Simulation summary

Crystal; Symmetry; Theory; Remark; Result; experimental value
CaGe(BO3)2; R-3; DFT-HSE06; -; calculated direct gap E_g^dir 6.91 eV; -
B1 ZnS; -; DFT-HSE06; -; calculated direct gap E_g^dir 3.45 eV; ZnS (β, F-43m): band gap = 3.6 eV (0 K)
Ca12RuV7O32; P1; PBE0; -; "calculated direct gap E_g^dir 3.05 eV; density 3.52 g/cm³; decomposition energy ΔE_d (compound minus competing phases) 22 meV atom⁻¹"; -
α-B2O3; -; PBE0; -; "calculated direct gap E_g^dir 9.43 eV; density 2.43 g/cm³; decomposition energy ΔE_d (compound minus competing phases) 10 meV atom⁻¹"; density = 2.56 g/cm³ (B2O3-I (hexagonal))
CuAuInAlSe4; I-4; HSE06+D3; -; "calculated direct gap E_g^dir 1.07 eV; bandgap calculated with spin–orbit coupling (SOC) 1.02 eV; density 6.35 g/cm³"; -
Ca2Te3O8; C2/c; DFT-HSE06; -; "calculated direct gap E_g^dir 4.94 eV; bandgap calculated with spin–orbit coupling (SOC) 4.92 eV"; -
beta-Ga2Se3; Cc; DFT-HSE06; -; "calculated direct gap E_g^dir 2.11 eV; bandgap calculated with spin–orbit coupling (SOC) 2.04 eV"; band gap = 1.98 eV (β, 300 K, electrical), band gap = 1.98 eV (β, 300 K, indirect, optical absorption)
Cu2InAlTe4; I-4; DFT-HSE06; -; calculated direct gap E_g^dir 1.55 eV; -
Cs2CdTe2; Ibam; HSE06+D3; -; "calculated direct gap E_g^dir 3.02 eV; bandgap calculated with spin–orbit coupling (SOC) 2.75 eV; density 4.92 g/cm³; decomposition energy ΔE_d (compound minus competing phases) -33 meV atom⁻¹"; -
SiSe2; P21/c; DFT-HSE06; -; calculated direct gap E_g^dir 3.25 eV; -
InN; -; DFT-HSE06; -; "calculated direct gap E_g^dir 0.67 eV; bandgap calculated with spin–orbit coupling (SOC) 0.67 eV"; band gap = 0.7 eV (300 K, direct), band gap = 0.7 eV (approximate)
GaO; Imm2; DFT-HSE06; -; "calculated direct gap E_g^dir 2.83 eV; bandgap calculated with spin–orbit coupling (SOC) 2.81 eV"; -
ScSbTe3; R3m; DFT-HSE06; -; "calculated direct gap E_g^dir 1.03 eV; bandgap calculated with spin–orbit coupling (SOC) 0.42 eV"; -
Al2SnTe; P-4m2; DFT-HSE06; -; "calculated direct gap E_g^dir 1.06 eV; bandgap calculated with spin–orbit coupling (SOC) 0.80 eV"; -
Na4Ge2Te5; P-1; DFT-HSE06; -; "calculated direct gap E_g^dir 1.81 eV; bandgap calculated with spin–orbit coupling (SOC) 1.71 eV"; -
RbTbS2; R-3m; DFT-HSE06; 4f levels left out; "calculated direct gap E_g^dir 3.87 eV; bandgap calculated with spin–orbit coupling (SOC) 3.12 eV"; -